Simulation summary

According to r2SCAN+rVV10 with HSE06 band edges, Pt(100) on top of hexagonal GaN(10-10) (remark: this method failed a lab check: a barrier's change between two metals on one substrate) has an electron barrier height of 1.82 eV and a hole barrier height of 1.38 eV. Experimentally, Pt on GaN has a Schottky barrier for electrons of 0.81 eV (n+ GaN, conventionally cleaned, Au-capped Pt, effective barrier, ideality factor 1.6-1.8, forward I-V) and a Schottky barrier for holes of 1.4 eV (p-type, chemically cleaned, air-exposed, SXPS).

According to r2SCAN with HSE06 band edges, the Sc3Si5/Ge(001) contact has an electron barrier height of 0.210 eV and a hole barrier height of 0.442 eV.

At the r2SCAN+rVV10 with HSE06 band edges level, ScSi(010) on top of CaO(100) (remark: this method failed a lab check: a barrier's change between two metals on one substrate) shows an electron barrier height of 0.720 eV and a hole barrier height of 4.59 eV.

At the r2SCAN+rVV10 with HSE06 band edges level, TiAl3(101) on top of CaSO4(001) (remark: this method failed a lab check: a barrier's change between two metals on one substrate) shows an electron barrier height of 2.53 eV and a hole barrier height of 5.69 eV.

At the r2SCAN+rVV10 with HSE06 band edges level, Pm-3m ScPt(111) on P63/mmc MoS2(0001) (remark: this method failed a lab check: a barrier's change between two metals on one substrate) shows an electron barrier height of 0.463 eV and a hole barrier height of 0.983 eV.

At the r2SCAN+rVV10 with HSE06 band edges level, VB2(10-11) on top of AlF3(11-20) (remark: this method failed a lab check: a barrier's change between two metals on one substrate) shows an electron barrier height of 2.61 eV and a hole barrier height of 8.14 eV.

According to r2SCAN+rVV10 with HSE06 band edges, TaP(103) on top of CaF2(111) (remark: this method failed a lab check: a barrier's change between two metals on one substrate) has an electron barrier height of 3.48 eV and a hole barrier height of 6.02 eV.

According to r2SCAN+rVV10 with HSE06 band edges, Na(110) on top of KErTe2(10-11) (remark: this method failed a lab check: a barrier's change between two metals on one substrate; 4f levels left out) has an electron barrier height of 0.0573 eV and a hole barrier height of 1.59 eV.

At the r2SCAN+rVV10 with HSE06 band edges level, monolayer ZrS3 on Au(111) (remark: this method failed a lab check: a barrier's change between two contacts, against spectra) shows an electron barrier height of 0.172 eV and a hole barrier height of 1.85 eV.

According to r2SCAN+rVV10 with HSE06 band edges, Fm-3m Al(100) on I23 Bi12GeO20(100) (remark: this method failed a lab check: a barrier's change between two metals on one substrate) has an electron barrier height of 0.389 eV and a hole barrier height of 2.98 eV.

According to r2SCAN with HSE06 band edges, Au on AlGaAs2(001) (remark: this method failed a lab check: a barrier's change between two contacts on one III–V crystal; this method failed a lab check: a barrier's change between two nitrides or other such compounds on Si or Ge) has an electron barrier height of 1.11 eV and a hole barrier height of 0.633 eV.

At the r2SCAN+rVV10 with HSE06 band edges level, SrO(110) with a V(110) overlayer shows an electron barrier height of 0.192 eV.

At the r2SCAN+rVV10 with HSE06 band edges level, Fm-3m Pt(110) on C2/m Ga2O3(100) (remark: this method failed a lab check: a barrier's change between two metals on one substrate) shows an electron barrier height of 0.772 eV and a hole barrier height of 3.40 eV. In the lab, Pt on Ga2O3 (β) shows a Schottky barrier for electrons of 1.15 eV (1e+16 carriers per cm³, n-type, ideality factor 1.0, I-V and C-V).

According to r2SCAN+rVV10 with HSE06 band edges, Fm-3m Co(111) on Pnnm OsSb2(010) (remark: this method failed a lab check: a barrier's change between two metals on one substrate) has an electron barrier height of -0.00144 eV and a hole barrier height of 0.886 eV.

According to r2SCAN+rVV10 with HSE06 band edges, VH2(111) on top of MoSe2(0001) (remark: this method failed a lab check: a barrier's change between two metals on one substrate) has an electron barrier height of 0.716 eV and a hole barrier height of 0.686 eV.

According to r2SCAN+rVV10 with HSE06 band edges, the VSe2/1L-MoSSe (Se side down) contact (remark: this method failed a lab check: a barrier's change between two contacts, against spectra) has an electron barrier height of 1.43 eV and a hole barrier height of 0.520 eV.

According to r2SCAN+rVV10 with HSE06 band edges, the Tl(0001)/1L-SnS2 contact (remark: this method failed a lab check: a barrier's change between two contacts, against spectra) has an electron barrier height of 0.158 eV and a hole barrier height of 2.31 eV.

At the r2SCAN+rVV10 with HSE06 band edges level, Hf(0001) on top of hexagonal GaN(11-20), lattice match 4 (remark: this method failed a lab check: a barrier's change between two metals on one substrate) shows an electron barrier height of 0.558 eV and a hole barrier height of 2.64 eV.

According to r2SCAN+rVV10 with HSE06 band edges, P63/mmc Nb2GaC(0001) on P42/mnm MgSb2O6(101) (remark: this method failed a lab check: a barrier's change between two metals on one substrate) has an electron barrier height of 0.0263 eV and a hole barrier height of 3.25 eV.

According to r2SCAN with HSE06 band edges, TiAl on AlGaAs2(110) (remark: this method failed a lab check: a barrier's change between two contacts on one III–V crystal; this method failed a lab check: a barrier's change between two nitrides or other such compounds on Si or Ge) has an electron barrier height of 0.584 eV and a hole barrier height of 1.15 eV.

According to r2SCAN+rVV10 with HSE06 band edges, Mo(110) on HfO2(−111) (baddeleyite structure) has an electron barrier height of 1.82 eV.

According to r2SCAN+rVV10 with HSE06 band edges, P4/mbm Nb3Si2(110) on P-3m1 MgCl2(0001) (remark: this method failed a lab check: a barrier's change between two metals on one substrate) has an electron barrier height of 1.99 eV and a hole barrier height of 5.02 eV.

According to r2SCAN+rVV10 with HSE06 band edges, Ti2AlN(0001) on top of K2SO4(100) (remark: this method failed a lab check: a barrier's change between two metals on one substrate) has an electron barrier height of 2.68 eV and a hole barrier height of 4.90 eV.

According to r2SCAN with HSE06 band edges, the TiN/AlGaAs2(001) contact (remark: this method failed a lab check: a barrier's change between two contacts on one III–V crystal; this method failed a lab check: a barrier's change between two nitrides or other such compounds on Si or Ge) has an electron barrier height of 1.10 eV and a hole barrier height of 0.638 eV.

At the r2SCAN+rVV10 with HSE06 band edges level, La2SiO5(100) with a Rh(111) overlayer shows an electron barrier height of 3.11 eV.

At the r2SCAN+rVV10 with HSE06 band edges level, CuAl(10-1) on top of hexagonal CdS(10-10) (remark: this method failed a lab check: a barrier's change between two metals on one substrate) shows an electron barrier height of 0.366 eV and a hole barrier height of 1.83 eV.

At the r2SCAN+rVV10 with HSE06 band edges level, Pm-3m TmIn3(100) on Fm-3m CaO(100) (remark: this method failed a lab check: a barrier's change between two metals on one substrate; 4f levels left out) shows an electron barrier height of 1.33 eV and a hole barrier height of 3.99 eV.

According to r2SCAN+rVV10 with HSE06 band edges, NbPd3(001) on top of CaS(100) (remark: this method failed a lab check: a barrier's change between two metals on one substrate) has an electron barrier height of 0.592 eV and a hole barrier height of 2.80 eV.

According to r2SCAN+rVV10 with HSE06 band edges, Zr(10-10) on top of CdTe(110) (remark: this method failed a lab check: a barrier's change between two metals on one substrate) has an electron barrier height of 0.00461 eV and a hole barrier height of 1.29 eV.

According to r2SCAN+rVV10 with HSE06 band edges, YVO4(110) with a Pb(111) overlayer has an electron barrier height of 0.333 eV.

At the r2SCAN+rVV10 with HSE06 band edges level, TaC(100) on top of Bi2Al4O9(100), lattice match 2 (remark: this method failed a lab check: a barrier's change between two metals on one substrate) shows an electron barrier height of 1.63 eV and a hole barrier height of 2.23 eV.

According to r2SCAN with HSE06 band edges, the Fe/InAlAs2(110) contact (remark: this method failed a lab check: a barrier's change between two contacts on one III–V crystal; this method failed a lab check: a barrier's change between two nitrides or other such compounds on Si or Ge) has an electron barrier height of 0.386 eV and a hole barrier height of 0.974 eV.